Calculated properties

Formula & Symmetry & Method & Remark & Result \\
\hline
P-3m1 Ti2O(0001) on Fm-3m Au(111) & - & r2SCAN+rVV10 & - & work of separation (WoS) 4.54 J/m^2; smallest cross-interface atomic separation 2.75 Å; contact potential difference (CPD) -0.507 eV \\
Pn-3m SiC2N4(110) on Imma Ca3GeO(001) & - & r2SCAN+rVV10 & - & work of separation (WoS) 1.05 J/m^2; smallest cross-interface atomic separation 2.48 Å; interfacial dipole energy 2.12 eV \\
CdS(10$\bar{1}$0) [P6$_{3}$mc]/TaON(11$\bar{1}$) [P2$_{1}$/c] & - & r2SCAN+rVV10 with HSE06 band edges & - & valence band step from TaON to CdS 0.817 eV; conduction band step from TaON to CdS -0.0684 eV \\
CdSe(110) [F$\bar{4}$3m]/C(110) [Fd$\bar{3}$m] interface & - & r2SCAN+rVV10 & - & smallest cross-interface atomic separation 2.01 Å \\
WTa & Fd$\bar{3}$m & r²SCAN & - & formation energy from the elements -0.07 eV/atom \\
GaAs(110) [F$\bar{4}$3m]/InGaO$_{3}$(11$\bar{2}$0) [P6$_{3}$/mmc] & - & r2SCAN+rVV10 with HSE06 band edges & - & valence band step from InGaO$_{3}$ to GaAs 2.83 eV; conduction band step from InGaO$_{3}$ to GaAs 0.835 eV \\
Rh(111)/TiO$_{2}$(001) (anatase type) & - & r2SCAN+rVV10 & this method failed a lab check: a work of adhesion's change between two substrates & interfacial cleavage energy 1.54 J/m^2; adhesion energy W$_{ad}$ (capped at twice the metal's surface energy) 1.54 J/m^2; equilibrium contact angle 115 ° \\
F-43m InSb(110) on I-42d ZnSnSb2(110) & - & r2SCAN+rVV10 & - & work of separation (WoS) 1.20 J/m^2; smallest cross-interface atomic separation 2.60 Å; interfacial dipole energy -0.180 eV \\
Ge$_{2}$As$_{2}$Te$_{5}$(0001) [P$\bar{3}$m1]/PbS(111) [Fm$\bar{3}$m] & - & r2SCAN+rVV10 with HSE06 band edges & - & valence band step from PbS to Ge$_{2}$As$_{2}$Te$_{5}$ -0.438 eV; conduction band step from PbS to Ge$_{2}$As$_{2}$Te$_{5}$ -0.430 eV \\
Fm-3m RbCl(110) on P-3m1 ZrS2(0001), fit 2 & - & r2SCAN+rVV10 with HSE06 band edges & - & valence band step from ZrS$_{2}$ to RbCl -0.344 eV; conduction band step from ZrS$_{2}$ to RbCl 4.28 eV \\
Mg(0001) [P6$_{3}$/mmc]/LaP(100) [Fm$\bar{3}$m] & - & r2SCAN+rVV10 with HSE06 band edges & this method failed a lab check: a barrier's change between two metals on one substrate & Schottky barrier Φ$_{n}$ -0.458 eV; Schottky barrier Φ$_{p}$ 0.532 eV \\
monolayer WSe$_{2}$ supported on RuAl(110) & - & r2SCAN+rVV10 with HSE06 band edges & this method failed a lab check: a barrier's change between two contacts, against spectra & Schottky barrier Φ$_{n}$ 0.849 eV; Schottky barrier Φ$_{p}$ 0.900 eV \\
Cu(111) [Fm$\bar{3}$m]/GeS$_{2}$(001) [P2$_{1}$/c] interface & - & r2SCAN+rVV10 & this method failed a lab check: work of separation & work of separation (WoS) 0.937 J/m^2 \\
monolayer SnS$_{2}$ supported on NbS$_{2}$ & - & r2SCAN+rVV10 & - & work of separation without relaxation 0.243 J/m^2; equilibrium interlayer distance d$_{eq}$ 3.31 Å; WF of the contact 6.29 eV; vacuum-level shift ΔE$_{vac}$ upon sheet adsorption -0.139 eV \\
B$_{6}$P(10$\bar{1}$1) [R$\bar{3}$m]/CoCr$_{2}$O$_{4}$(110) [Fd$\bar{3}$m] interface & - & r2SCAN+rVV10 & - & work of separation (WoS) 1.93 J/m^2; smallest cross-interface atomic separation 1.41 Å; interfacial dipole energy 0.816 eV \\
La$_{2}$Zr$_{2}$O$_{7}$(110) [Fd$\bar{3}$m]/YF$_{3}$(010) [Pnma] & - & r2SCAN+rVV10 with HSE06 band edges & - & valence band step from YF$_{3}$ to La$_{2}$Zr$_{2}$O$_{7}$ 3.13 eV; conduction band step from YF$_{3}$ to La$_{2}$Zr$_{2}$O$_{7}$ -1.63 eV \\
monolayer PtTe$_{2}$ supported on Pd(111) & - & r2SCAN+rVV10 with HSE06 band edges & this method failed a lab check: a barrier's change between two contacts, against spectra & Schottky barrier Φ$_{n}$ 0.998 eV; Schottky barrier Φ$_{p}$ -0.347 eV \\
F-43m GaP(110) on P212121 BaSiO3(001) & - & r2SCAN+rVV10 with HSE06 band edges & - & valence band step from BaSiO$_{3}$ to GaP 3.33 eV; conduction band step from BaSiO$_{3}$ to GaP -0.917 eV \\
SrGa$_{2}$Te$_{4}$(010) [Cccm]/ZnTe(110) [F$\bar{4}$3m] & - & r2SCAN+rVV10 with HSE06 band edges & - & valence band step from ZnTe to SrGa$_{2}$Te$_{4}$ -0.00487 eV; conduction band step from ZnTe to SrGa$_{2}$Te$_{4}$ -1.19 eV \\
Ni$_{2}$Si(001) [Pnma]/K$_{2}$HgO$_{2}$(110) [I4/mmm] & - & r2SCAN+rVV10 with HSE06 band edges & this method failed a lab check: a barrier's change between two metals on one substrate & Schottky barrier Φ$_{n}$ 0.944 eV; Schottky barrier Φ$_{p}$ 2.34 eV \\
a-Zn$_{0.8}$B$_{0.2}$O$_{1.1}$–GaN interface & - & r2SCAN with hybrid band edges & a learned potential made the glass & ΔE$_{v}$ (barrier for holes) 0.754 eV \\
MgSe$_{1-x}$Te$_{x}$ (x = 0.375)/Zn$_{x}$Cd$_{1-x}$Se (x = 0.0625) interface, pseudomorphic on GaSb(001) & - & HSE06 with spin–orbit coupling & - & conduction band step from MgSe$_{0.625}$Te$_{0.375}$ to Zn$_{0.0625}$Cd$_{0.9375}$Se -1.33 eV; valence band step from Zn$_{0.0625}$Cd$_{0.9375}$Se to MgSe$_{0.625}$Te$_{0.375}$ -0.0892 eV; calculated E$_{g}$(MgSe$_{0.625}$Te$_{0.375}$) 2.82 eV; calculated E$_{g}$(Zn$_{0.0625}$Cd$_{0.9375}$Se) 1.40 eV \\
InZn$_{2}$SbO$_{6}$ & R3 & r²SCAN & - & shear modulus G 74 GPa; Young's modulus E 195 GPa \\
MgSiAs$_{2}$(110) [I$\bar{4}$2d]/MgMoO$_{4}$(110) [C2/m] interface & - & r2SCAN+rVV10 & - & work of separation (WoS) 0.609 J/m^2; smallest cross-interface atomic separation 1.77 Å; interfacial dipole energy 1.50 eV \\
SrMg$_{2}$Bi$_{2}$(10$\bar{1}$1) [P$\bar{3}$m1]/Ag$_{2}$GeS$_{3}$(100) [Cmc2$_{1}$] & - & r2SCAN+rVV10 with HSE06 band edges & - & valence band step from Ag$_{2}$GeS$_{3}$ to SrMg$_{2}$Bi$_{2}$ 1.64 eV; conduction band step from Ag$_{2}$GeS$_{3}$ to SrMg$_{2}$Bi$_{2}$ 0.584 eV \\
BN(111)B [F$\bar{4}$3m]/PbCl$_{2}$(001) [Pnma] & - & r2SCAN+rVV10 with HSE06 band edges & - & valence band step from PbCl$_{2}$ to BN 1.47 eV; conduction band step from PbCl$_{2}$ to BN 3.00 eV \\
Ir(110) [Fm$\bar{3}$m]/SnO$_{2}$(100) [P4$_{2}$/mnm] & - & r2SCAN+rVV10 with HSE06 band edges & this method failed a lab check: a barrier's change between two metals on one substrate & Schottky barrier Φ$_{n}$ 0.356 eV; Schottky barrier Φ$_{p}$ 2.50 eV \\
Pm-3m YZn(110) on I-42d CuBSe2(110) & - & r2SCAN+rVV10 with HSE06 band edges & this method failed a lab check: a barrier's change between two metals on one substrate & Schottky barrier Φ$_{n}$ 1.11 eV; Schottky barrier Φ$_{p}$ 1.24 eV \\
As$_{2}$Se$_{3}$(010) [P2$_{1}$/c]/HfO$_{2}$(110) [Pca2$_{1}$] interface & - & r2SCAN+rVV10 & - & work of separation (WoS) 0.510 J/m^2; smallest cross-interface atomic separation 2.57 Å; interfacial dipole energy -0.186 eV \\
monolayer ZrS2 on TaS2 & - & r2SCAN+rVV10 & - & work of separation without relaxation 0.260 J/m^2; equilibrium interlayer distance d$_{eq}$ 3.26 Å; WF of the contact 6.12 eV; vacuum-level shift ΔE$_{vac}$ upon sheet adsorption -0.0414 eV \\
Si$_{1-x}$Ge$_{x}$ (x = 0.8125)/Ge$_{1-x}$Sn$_{x}$ (x = 0.09375) interface, pseudomorphic on Ge(001) & - & HSE06 with spin–orbit coupling & - & conduction band step from Si$_{0.1875}$Ge$_{0.8125}$ to Ge$_{0.90625}$Sn$_{0.09375}$ -0.0498 eV; valence band step from Ge$_{0.90625}$Sn$_{0.09375}$ to Si$_{0.1875}$Ge$_{0.8125}$ -0.315 eV; calculated E$_{g}$(Si$_{0.1875}$Ge$_{0.8125}$) 0.824 eV; calculated E$_{g}$(Ge$_{0.90625}$Sn$_{0.09375}$) 0.459 eV \\
P63/mmc Nb4AlC3(0001) on R-3m PtCoO2(01-12) & - & r2SCAN+rVV10 & - & work of separation (WoS) 4.06 J/m^2; smallest cross-interface atomic separation 2.04 Å; contact potential difference (CPD) -0.508 eV \\